HSE predicts that Y3Cu2In3 in P-62m has a lowest zone-center optical phonon frequency (negative if imaginary) of 82.53 cm-1.
MACE-MPA-0 (machine-learned potential) gives Pb4MnSe2Te3 in I4mm (-1.2% biaxial strain in the (001) plane) (remark: not the ground state) an average volume per atom of 30.8 Å³/atom.
PET-OMat-S (machine-learned potential) predicts that Cd2Hg5S7 in R3m (remark: without LO-TO splitting) has a highest phonon wavenumber at q = 0 (without LO–TO splitting) of 271 cm-1.
r2SCAN+rVV10 predicts that Ca2VInAl2S8 in P-42m (remark: doubtful) has a hole conductivity effective mass (directional harmonic mean) of 1.550 m_0.
r²SCAN predicts that SrFe2O4 in Imma has a bulk elastic modulus of 140 GPa.
GGA-PBEsol gives CaZn in Pm-3m a bulk elastic modulus of 38 GPa.
HSE predicts that Ta4Pd in I4/m (under an applied pressure of 10 GPa) has an average volume per atom of 16.7 Å³/atom.
MACE-MPA-0 (machine-learned potential) predicts that Cd7Sn2 in P-31m has an average volume per atom of 24.5 Å³/atom.
GGA-PBEsol predicts that Pt2Pd2Fe5 in C2/m has an average volume per atom of 13.1 Å³/atom.
r²SCAN predicts that MgCdSnPbS4 in I-4 has an average electron effective mass of 0.52 m_0.
LDA gives CoIr in P3m1 an orbital contribution to the magnetic moment of the most magnetic element of 0.093 μB.
r2SCAN+D3(BJ) predicts that HfZrSe2Te2 in P-3m1 ((0001) plane strained biaxially by -0.5%) has a cell parameter a of 3.852 Å, a length of lattice vector c of 26.04 Å, a ρ_calc of 6.776 g cm⁻³, a mean nearest-neighbour (NN) spacing of 2.743 Å, a shortest Te–neighbor distance in the first coordination shell of 2.878 Å and a d_max from Te to its first coordination shell of 2.907 Å.